First-principles data

crystal & symmetry & system & method & remark & result \\
\hline
MgNi2Ga & P4/mmm & (110) surface, 6.2 Å film & r²SCAN+rVV10 & - & work function 4.54 eV \\
tetragonal BeZnSn$_{2}$As$_{4}$ & I-42m, tetragonal & - & DFT-r2SCAN & - & heat of formation -0.26 eV/atom \\
Sc3HfTi4N8 & C2/m & - & DFT-r2SCAN & - & crystal density 6.122 g/cm³; average nearest-neighbor distance 2.167 Å; lattice parameter a 10.70 Å; cell length b 6.178 Å; c-axis length 6.192 Å; ∠(a, c) of the conventional cell 125.2 degrees \\
Y4ScCu5 & P4/mmm & - & DFT-r2SCAN & - & mean atomic volume 20.0 A^3/atom \\
Hf2RhAu3 & P4mm & - & DFT-r2SCAN & - & average DOS within approximately ±0.2 eV of the Fermi level 0.423 states/eV per atom \\
Co2Pt & I4/mmm & neutral Co vacancy, 27-atom cell & PBEsol+DMFT & - & largest screened d-shell local moment in the paramagnetic phase 1.344 μ_B; largest unscreened (instantaneous) d-shell local moment 1.808 μ_B \\
monoclinic ZrTiC & C2/m, monoclinic & (110) slab, t$_{film}$ = 12.2 Å & DFT-r2SCAN & - & work function 3.03 eV \\
orthorhombic Na$_{2}$AgAsS$_{4}$ & Pmn2$_{1}$, orthorhombic & - & DFT-r2SCAN & doubtful & optical constant k at λ = 589 nm 0.015 \\
monoclinic HfTiZr$_{2}$S$_{8}$ & C2, monoclinic & - & HSE06+D3 & - & mean atomic volume 22.1 A^3/atom \\
monoclinic Ag$_{2}$Sn & C2/m, monoclinic & As$_{\mathrm{Sn}}$, site fraction 1/12 & DFT (LDA) & - & average DOS within approximately ±0.4 eV of the Fermi level 0.327 states/eV per atom \\
NaCl-type scandium monoselenide & - & (110) slab, t$_{film}$ = 9.5 Å & DFT-PBEsol & - & surface energy 0.93 J/m^2 \\
Ba$_{4}$Mg$_{5}$Y & - & (110)-oriented film, ~12 Å thick, indexed on the ordered crystal's axes, outermost Ba replaced by Sr & DFT-r2SCAN & - & average DOS within approximately ±0.2 eV of the Fermi level 1.051 states/eV per atom \\
tetragonal CaMnIrGe$_{2}$ & I-4m2, tetragonal & (100) slab, t$_{film}$ = 4.0 Å & PBEsol+DMFT & - & largest screened d-shell local moment in the paramagnetic phase 3.727 μ_B; largest unscreened (instantaneous) d-shell local moment 3.830 μ_B \\
tetragonal BaMg$_{2}$Ge$_{2}$ & I4/mmm, tetragonal & (100) slab, t$_{film}$ = 6.9 Å & rVV10 & - & theoretical energy gap 0.00 eV \\
cubic TaNi$_{5}$ & F-43m, cubic & Cu$_{\mathrm{Ni}}$ (16-fold site), site fraction 1/20 & vdW-DF-cx & doubtful: it includes the strain energy of another functional's geometry & energy of substitution 0.10 eV \\
Hf5TaC2 & P3m1 & neutral C vacancy (next to 6 Hf), 32-atom cell & r²SCAN+D3(BJ)-ATM & - & average DOS within approximately ±0.4 eV of the Fermi level 0.741 states/eV per atom \\
tetragonal SrLaSi$_{4}$ & I-4m2, tetragonal & Ba$_{\mathrm{Sr}}$, site fraction 1/9 & DFT-r2SCAN & - & energy of substitution 0.24 eV \\
monoclinic Sr$_{2}$AlGeP & P2$_{1}$/m, monoclinic & (010) slab, t$_{film}$ = 12.7 Å & DFT-HSE06 & - & VBM depth below vacuum 3.62 eV \\
monoclinic CuGaOS & P2$_{1}$/c, monoclinic & - & SevenNet-0 (machine-learned potential) & doubtful: it relaxed to a cell whose proportions differ from the given one's by over 8% & heat of formation -0.93 eV/atom \\
rhombohedral MgTi$_{3}$Co$_{4}$ & R-3m, rhombohedral & Ti$_{\mathrm{Mg}}^{0}$, vs. pure elements, 32 atoms/cell & DFT-r2SCAN & doubtful: it includes the strain energy of another functional's geometry & energy of formation -0.96 eV \\
orthorhombic In$_{5}$Ga$_{3}$As$_{8}$ & Pmm2, orthorhombic & S$_{\mathrm{As}}$ (site 1 of 6), site fraction 1/16 & DFT-r2SCAN & - & lattice parameter a 4.200 Å; cell length b 8.458 Å; c-axis length 11.88 Å; mean distance between the dopant and its 4 nearest neighbours 2.572 Å; lattice volume change on a per-atom basis 0.633 % \\
Ti5Sb & Cmmm & - & PET-OMat-S (machine-learned potential) & - & mean atomic volume 17.8 A^3/atom \\
inverse Heusler Mn$_{2}$CoSb & - & (110) slab, t$_{film}$ = 4.2 Å & vdW-DF-cx & - & work function 4.41 eV \\
tetragonal TaCo$_{4}$Al$_{3}$ & I4/mmm, tetragonal & (100) slab, t$_{film}$ = 4.1 Å & HSE12 & - & theoretical energy gap 0.00 eV \\